We ran the Wannier-Mott model (on r2SCAN's masses and permittivity) on orthorhombic YBiSn2O7 (Imma) and found that its Eb (Wannier-Mott) is 0.214 eV and its a_exc (Wannier-Mott) is 7.2 Å.